First-principles data

SiV5 (#166)
functional: DFT-HSE06
remark: doubtful: the cells may differ in a second way, such as a distortion that only some of them made, so their differences needn't come from the stated change
density of states within about 0.2 eV of the Fermi level: 0.619 states/eV per atom

NTi4 (#221), cell parameters taken from Zr4N
functional: DFT (LDA)
density of states within about 0.2 eV of the Fermi level: 1.344 states/eV per atom
largest spin moment on one atom: 0.000 μB

Ba2AgAuP2 (P-6m2)
functional: DFT-r2SCAN
remark: doubtful: the average over energy may be far from the value at the Fermi level itself, and can even change the other way
density of states within about 0.2 eV of the Fermi level: 0.032 states/eV per atom

Cr4Ru (#87), (001)-plane biaxial strain: +1%
functional: rVV10
density of states within about 0.2 eV of the Fermi level: 1.203 states/eV per atom

Ti2Se3 (R-3c), +1% biaxial strain in the (0001) plane, other dimensions held
functional: BLYP
density of states within about 0.2 eV of the Fermi level: 0.733 states/eV per atom

NiPt7 (#225)
functional: DFT-r2SCAN
remark: doubtful
density of states within about 0.2 eV of the Fermi level: 1.377 states/eV per atom

VPbO2 (R-3m), +3% uniaxial strain along [1-100], other dimensions held
functional: DFT-r2SCAN
density of states within about 0.2 eV of the Fermi level: 0.442 states/eV per atom
mean Fermi velocity: 3.575 10⁵ m/s
spin polarisation near the Fermi level: 83.26 %
largest spin moment on one atom: 1.611 μB
uniaxial stress, positive in tension: 1.683 GPa

La2PtRu3 (#166)
functional: BLYP
density of states within about 0.2 eV of the Fermi level: 0.713 states/eV per atom

D019 Ir3W
functional: TPSS
remark: doubtful
density of states within about 0.2 eV of the Fermi level: 0.607 states/eV per atom

Au2LaPd3 (#191)
functional: MS-B86bl
density of states within about 0.2 eV of the Fermi level: 0.405 states/eV per atom

NiAs-type NbS (P63/mmc), +3% biaxial strain in the (10-10) plane, other dimensions held
functional: DFT-r2SCAN
density of states within about 0.2 eV of the Fermi level: 0.708 states/eV per atom
mean Fermi velocity: 5.097 10⁵ m/s
energy relative to the unstrained cell: 35.56 meV/atom
mean in-plane stress, positive in tension: 11.37 GPa

ReS3SeV (#156)
functional: PBEsol+SOC
density of states within about 0.2 eV of the Fermi level: 0.849 states/eV per atom